Simulation summary

orthorhombic YSc4Zr [Amm2]
functional: r2SCAN meta-GGA
d(log moment)/d(log volume): 0.70
bulk modulus of elasticity: 57.3 GPa

monoclinic Rb2Sr2NpS6 [C2/m]
functional: r2SCAN+rVV10
ΔHf: -1.76 eV atom⁻¹

tetragonal CaRh2P2 [I4/mmm]
functional: r2SCAN meta-GGA
interband imaginary permittivity ε″ at 3 eV: 13
interband imaginary permittivity ε″ at 5 eV: 6.4

monoclinic C4H5F2NO2 [P21/c]
functional: r2SCAN+rVV10
bulk modulus B: 16 GPa

Y2PtGa10 [I4/mmm]
functional: r2SCAN meta-GGA
calculated density: 7.25 g/cm³

tetragonal AgCd2InS4 [I-42m]
functional: r2SCAN+rVV10
slope of Eg versus pressure: 26.2 meV/GPa
calculated band-gap deformation potential dE_g/d ln V: -1.64 eV
calculated hydrostatic deformation potential of the lowest direct gap (dE/d ln V): -1.64 eV
bulk modulus of elasticity: 62.7 GPa

orthorhombic Fe3Cu [Cmmm]
functional: r2SCAN meta-GGA
width of the photon-energy range with hyperbolic dispersion: 0.00 eV
mean imaginary part of the interband dielectric function from 800 to 2500 nm: 29

monoclinic Zn2(O2)F4 [C2/m]
functional: r2SCAN+rVV10
elastic constant C44: 6.4 GPa
elastic constant C55: 6.9 GPa
elastic constant C66: 32.0 GPa
elastic constant C15: 1.1 GPa
elastic constant C25: -1.0 GPa
elastic constant C35: 1.2 GPa

hexagonal BaPdZn [P63/mmc]
functional: r2SCAN meta-GGA
shear modulus: 17.4 GPa
elastic modulus (E): 46.5 GPa
Poisson's ratio (μ): 0.34
calculated density: 6.43 g/cm³
bulk modulus of elasticity: 45.9 GPa
elastic anisotropy index Aᵁ: 0.34

tetragonal KMgH2F [P4/mmm]
functional: r2SCAN meta-GGA
electron effective mass mn* (density of states): 0.46 m_e
effective density of states for electrons at T = 300 K: 7.8e+18 per cm³
spacing of the two lowest CBs: 0.43 eV
hole effective mass mp*: 0.76 m_e
hole DOS effective mass: 0.85 m_e
effective valence band density of states (300 K): 2e+19 per cm³

AgNb2F12 [P-1]
functional: r2SCAN+rVV10
electron effective mass mn* (density of states): 20 m_e
effective density of states for electrons at T = 300 K: 2.3e+21 per cm³
energy separation to the next conduction band of the same spin: 3.16 eV
energy of the opposite-spin conduction band minimum above the CBM: 3.17 eV
hole effective mass mp*: 32 m_e
in-plane hole mass: 22 m_e

tetragonal TiNi6Al [P4/mmm]
functional: r2SCAN meta-GGA
elastic constant C11: 291 GPa
elastic constant C12: 163 GPa
elastic constant C13: 173 GPa
elastic constant C33: 281 GPa
elastic constant C44: 147 GPa
elastic constant C66: 139 GPa

Y2FeRuO7 [Imma]
functional: r2SCAN+U
g(EF): 0.008 per eV per atom

trigonal FrSb(AsO4)2 [P-3]
functional: HSE06 hybrid DFT
calculated energy band gap: 4.36 eV

C8H8ClN3S [P-1]
functional: r2SCAN+rVV10
electron mass in a direction 26° away from the perpendicular to the b–c plane: 1.1 m_e
me* at 5° from [101]: 6.0 m_e
conduction-band effective mass 12° off the ac-plane normal: 12 m_e

orthorhombic In(SeO3)Cl [Pbca]
functional: r2SCAN+rVV10
effective mass of electrons: 1.40 m_e